Li2ZnGeS4 (Pc)
functional: DFT-r2SCAN
wavenumber ν̃ of the most intense IR line: 342 cm-1
IR intensity of the most intense mode: 284 km/mol
sum of IR intensities: 2608 km/mol
highest LO frequency of the IR-active modes: 447 cm-1

Au₃TiTe₄ (#215)
functional: DFT-r2SCAN
ωp: 2.5 eV
Fermi-surface rms of the electron group velocity: 0.31 ×10⁶ m/s
electron–phonon coupling-weighted log-average phonon energy ħω_log: 6.1 meV
root-mean-square phonon energy ħω_2 weighted by electron–phonon coupling: 11 meV
electron-phonon coupling constant λ times mean square phonon energy: 91 meV²
phonon energy ħω where cumulative λ(ω) reaches λ/2: 5.3 meV

MnP-type zirconium monotelluride, at 600 K
functional: DFT-r2SCAN
remark: metallic, and in good metals electrons carry most of the heat; by r2SCAN, their part is 9.1 W/(m K) at 300 K; the lattice part leaves out scattering by electrons, so may be too high
κph ∥ a: 4.1 W/(m K)
phonon thermal conductivity along b: 3.5 W/(m K)
κL along c: 2.9 W/(m K)

MnZrF₆·5H₂O (#5)
functional: r²SCAN+U+rVV10 and HSE06
wavenumber ν̃ of the most intense IR line: 3304 cm-1
IR intensity of the most intense mode: 3228 km/mol
sum of IR intensities: 19727 km/mol
highest LO frequency of the IR-active modes: 3682 cm-1

KNbS₂ (#194), at 600 K
functional: DFT-r2SCAN
phonon thermal conductivity in the a direction inside one 100 nm grain: 5.3 W/(m K)
lattice thermal conductivity κL of an individual 100 nm crystallite along the b axis: 5.3 W/(m K)
intragranular κ_lat along the c axis (grain size 100 nm): 2.1 W/(m K)

Hf₂Au (#139)
functional: PBEsol+SOC
temperature coefficient of resistivity at 300 K: 0.34 % per K
specific electrical resistance at 77 K: 7.2 μΩ cm
ρ_wire (8 nm, 300 K, best of three axes): 53 μΩ cm
electronic mean free path λ at T = 300 K weighted by contribution to the current: 7.6 nm
Drude relaxation time at 300 K: 11 fs
Wiedemann–Franz estimate of κe at T = 300 K: 23 W/(m K)

gallium(III) telluride (#109), negative charge carriers (e⁻)
functional: HSE06+SOC
thermoelectric power (TEP) at 300 K with doping of 1e+18 per cubic centimetre: -492 μV/K
thermoelectric power (TEP) at 300 K with doping of 1e+19 per cubic centimetre: -297 μV/K
thermoelectric power (TEP) at 300 K with doping of 1e+20 per cubic centimetre: -130 μV/K
thermoelectric power (TEP) at 300 K with doping of 1e+21 per cubic centimetre: -37 μV/K

Sc₄InS₂ (#63)
functional: DFT-r2SCAN
Fermi-surface rms of the electron group velocity: 0.30 ×10⁶ m/s
electron–phonon coupling-weighted log-average phonon energy ħω_log: 17 meV
root-mean-square phonon energy ħω_2 weighted by electron–phonon coupling: 22 meV
electron-phonon coupling constant λ times mean square phonon energy: 180 meV²
phonon energy ħω where cumulative λ(ω) reaches λ/2: 19 meV
ħω_max: 46 meV